Simulation summary

CuCsBr₃ (space group C222₁, no. 20), (010)-plane biaxial strain: -1% by DFT-PBEsol => energy relative to the unstrained cell 0.625 meV/atom, mean in-plane stress, positive in tension -0.311 GPa